Computed values

Compound	Space group	System	Functional	Remark	Result
thermal ALD of TiSi2 on Si/Ti-terminated C54-TiSi2(131) (axes a < b < c) from TiBr4, then SiH3Cl	-	doses: 10 Pa for 2 s then 100 Pa for 10 s, with 5 s purges	a mean-field microkinetic model on r²SCAN+rVV10//rev-vdW-DF2 (worse than guessing on published processes)	this model missed its lab check; saturation is unsure, as dense layers rebuild the surface; no growth of TiSi2; that may be false, as this functional puts deposition too far uphill	net growth per cycle (GPC) of Si at 100 °C 0.00 atoms/nm²; net growth per cycle (GPC) of Ti at 100 °C 0.00 atoms/nm²; net growth per cycle (GPC) of Si at 200 °C 0.00 atoms/nm²; net growth per cycle (GPC) of Ti at 200 °C 0.00 atoms/nm²; net growth per cycle (GPC) of Si at 300 °C 0.00 atoms/nm²; net growth per cycle (GPC) of Ti at 300 °C 0.00 atoms/nm²
substitutional Cl on the O site in amorphous Ga-Zn-O (Ga:Zn = 2:1)	-	site: O, original coordination: 2 Ga (1.83, 1.84 Å) + 1 Zn (2.02 Å), Fermi level: CBM, reference states: ½Cl2 and ½O2	DD-PBE0	a learned potential made the glass; not checked against measurements; one site in one model; includes a lasting rearrangement of the glass	defect formation energy E^f[X^q] for q = +1 2.73 eV; defect formation energy E^f[X^q] for q = -1 1.92 eV
solid Sr(C9H10BN6)2 (C9H10BN6 has SMILES c1cnn([BH-](n2cccn2)n2cccn2)c1)	-	P21/c molecular crystal with 4 formula units in the primitive unit cell	rev-vdW-DF2	this method missed its lab check on differences between like compounds; probably too high, as the crystal has no thermal expansion or disorder	entropy change on sublimation at 298 K and 1 bar 272 J/(mol K)
a single Co adatom on Ta(110) with W in a quarter of its top layer	-	-	r²SCAN+rVV10	this method missed its lab check on metal adatoms; functionals disagree on its spin; the added element's arrangement is assumed	adsorption energy relative to the free atom (negative = bound) -4.740 eV
diamond cubic Si	Fd-3m	Au on Si's site next to interstitial Fe, charge 0, spin 3/2, about Cs symmetry, nucleus: Si with 4 Si at 2.34 to 2.41 Å and 1 Fe at 2.40 Å, 2.4 Å from the atom with the most spin, mean of 2 alike	r²SCAN on HSE06 geometries	-	atomic spin population (Voronoi partitioning) 0.060 electrons
the aqueous cleavage of the Si-Br bond of Si(SiH3)3-Br (a cluster model of silicon after a halogen's etch) by HF2⁻	-	6 further explicit waters, etchant at 1 mol/L, associative path	LC-ωPBE-D3(BJ)/SMD//B3LYP-D4	this method missed its lab check	ΔG‡(25 °C, largest rise from reactants or any earlier minimum) 29.0 kJ mol⁻¹; log10 k (Eyring, per bond, k in s⁻¹, 25 °C, 1 M etchant) 7.7
polar Pca2₁ phase of ZrO2 with 6.25 cat.% La and 6.25 cat.% Ta	-	(001) thin film, 0% epitaxial strain, one Zr28La2Ta2O64 SQS supercell, lowest unconstrained path found for ferroelectric switching of 32 f.u.	r²SCAN+rVV10	not checked against measurements	ΔEsw (switching barrier) 20.3 meV per formula unit
SiH2I2* → SiH2I* + I* over Si-terminated NbSi2(10-12) in the presence of 3.9 N(CH3)2 per nm²	-	lateral cell area: 1.53 nm²	rev-vdW-DF2	this method missed its lab check on clean surfaces' barriers; the layer rearranges into a higher form than its reference, and a lower one may exist; only an estimate, as no saddle converged	reverse Ea relative to isolated adsorbed products 1.82 eV